Computed values

## spinel Y2CdS4, external pressure of 1.5 GPa
PBE0@PBE results
calculated energy band gap: 2.82 eV

## orthorhombic HfSnO4 (space group Cmmm, #65), external pressure of 7.5 GPa
GLLB-SC results
calculated minimum direct energy gap: 5.240 eV

## rock-salt CaS (space group Fm-3m)
GW (G₀W₀@PBE) results
calculated energy band gap: 4.17 eV
experimental value: band gap 4.41 eV

## tetragonal NbSiP (space group P4/nmm, #129), fixed NbSiAs cell
PBEsol results
elastic modulus C33: 312.1 GPa
elastic modulus C44: 37.73 GPa
Hill-averaged Poisson ratio: 0.267
longitudinal acoustic velocity (polycrystalline average): 6.641 km s⁻¹
speed of sound (shear waves, polycrystal): 3.742 km s⁻¹
Debye characteristic temperature from elastic data: 493.4 K

## rhombohedral Sb2Te3 (space group R-3m, #166)
PET-MAD-S 1.6+D3(BJ) (machine-learned potential) results
enthalpy of formation: -0.16 eV atom⁻¹
experimental value: formation enthalpy -56.5 kJ/mol, or -0.117 eV/atom (rhombohedral, 298 K)

## gamma′-Fe4C, ε_biax = +3% in the (001) plane
LDA results
remark: doubtful: it includes the strain energy of another functional's geometry
strain energy per atom: 54.61 meV atom⁻¹

## rhombohedral HfGeO4 (space group R-3m, #166)
PBEsol results
enthalpy of formation: -2.50 eV atom⁻¹

## hexagonal ZnSiN2 (space group P-6m2, #187), external pressure of 2 GPa
TPSS results
density of states N(E) averaged over approximately EF ± 0.2 eV: 0.367 states/eV per atom
average Fermi velocity: 3.535 10⁵ m/s

## orthorhombic ordered In0.4Sc0.6N (space group Immm, #71)
PET-OMAD-S (machine-learned potential) results
K0: 189 GPa

## hexagonal In2CO (space group P-6m2, #187)
MACE-MPA-0 (machine-learned potential) results
lowest Γ-point phonon frequency excluding acoustic modes (imaginary reported as negative): -84.81 cm-1

## monoclinic TaVSe5 (space group Pm, #6)
HSE06 results
calculated minimum direct energy gap: 0.895 eV

## HfZrO4 (space group P21/c), -1.5% biaxial strain in the (001) plane
CHGNet 0.3.0 (machine-learned potential) results
average volume per atom: 12.8 Å³ per atom